First-principles data

PBE gives the monoclinic Nb1 O5 V1 (010) surface (space group #8) (film 7.5 angstroms in thickness) an average nearest-neighbor distance ⟨d_NN⟩ of 1.735 Å, a film thickness measured between the outermost atomic centers of 6.308 Å and a min. internuclear distance of 1.606 Å. PBEsol gives the tetragonal C1 Ge2 Si3 (100) surface (space group #119) (film 7.2 angstroms in thickness) an average nearest-neighbor distance ⟨d_NN⟩ of 2.132 Å, a film thickness measured between the outermost atomic centers of 6.296 Å and a min. internuclear distance of 1.844 Å. LDA predicts that the tetragonal ordered Ga0.5Al0.5P (100) surface (space group #115) (film 17.3 angstroms in thickness) has an average nearest-neighbor distance ⟨d_NN⟩ of 2.329 Å, a film thickness measured between the outermost atomic centers of 15.73 Å and a min. internuclear distance of 2.300 Å. PBEsol gives the rhombohedral K1 O2 Sc1 (11-20) surface (space group #166) (film 8.0 angstroms in thickness) an average nearest-neighbor distance ⟨d_NN⟩ of 2.198 Å, a film thickness measured between the outermost atomic centers of 7.229 Å and a min. internuclear distance of 1.983 Å. PBEsol predicts that the hexagonal I1 Li1 O3 (10-10) surface (space group #173) (film 9.4 angstroms in thickness) has an average nearest-neighbor distance ⟨d_NN⟩ of 1.862 Å, a film thickness measured between the outermost atomic centers of 9.582 Å and a min. internuclear distance of 1.805 Å. PBEsol predicts that the orthorhombic ordered Ba0.5Ca0.5Si2 (110) surface (space group #20) (film 19.5 angstroms in thickness) has an average nearest-neighbor distance ⟨d_NN⟩ of 2.630 Å, a film thickness measured between the outermost atomic centers of 17.93 Å and a min. internuclear distance of 2.333 Å. PBEsol gives the (11-20) surface of InAlPAs (space group R3m) (8.1 Å film) an average nearest-neighbor distance ⟨d_NN⟩ of 2.430 Å, a film thickness measured between the outermost atomic centers of 7.090 Å and a min. internuclear distance of 2.352 Å. PBEsol predicts that the (10-10) surface of MoC (space group P63/mmc) (10.0 Å film) has an average nearest-neighbor distance ⟨d_NN⟩ of 2.133 Å, a film thickness measured between the outermost atomic centers of 8.613 Å and a min. internuclear distance of 2.072 Å. PBEsol predicts that the orthorhombic RhGe (100) surface (film 8.5 angstroms in thickness) has an average nearest-neighbor distance ⟨d_NN⟩ of 2.446 Å, a film thickness measured between the outermost atomic centers of 7.531 Å and a min. internuclear distance of 2.415 Å. PBEsol gives the (11-20) surface of Mg4S3Te (space group P3m1) (6.2 Å film) an average nearest-neighbor distance ⟨d_NN⟩ of 2.432 Å, a film thickness measured between the outermost atomic centers of 5.087 Å and a min. internuclear distance of 2.357 Å. PBEsol gives the rhombohedral ordered Sr0.2Ca0.8S (11-20) surface (space group #166) (film 4.0 angstroms in thickness) an average nearest-neighbor distance ⟨d_NN⟩ of 2.651 Å, a film thickness measured between the outermost atomic centers of 2.041 Å and a min. internuclear distance of 2.634 Å. rev-vdW-DF2 gives a sheet of trigonal Br2 Pb1 (space group #164) (2 ML) an average nearest-neighbor distance ⟨d_NN⟩ of 3.057 Å, an out-of-plane distance between the outermost atoms of 9.761 Å and a mean spacing of neighbouring layers of 6.362 Å.